DFT results

HSE gives Mg2Sc2Ni [Fmmm] an average DOS within approximately ±0.4 eV of the Fermi level of 0.435 states/eV per atom. r²SCAN predicts that CaLuRh2 [Cmmm] has an average DOS within approximately ±0.4 eV of the Fermi level of 0.347 states/eV per atom and a largest normal-mode wavenumber at the simulation cell's Brillouin-zone center of 234.0 cm-1. r2SCAN+SOC gives Sr2Ag3AuAl6 [P-6m2] an average DOS within approximately ±0.4 eV of the Fermi level of 0.274 states/eV per atom. r2SCAN+rVV10 predicts that TaSeS [P2/m] has an average DOS within approximately ±0.4 eV of the Fermi level of 0.445 states/eV per atom.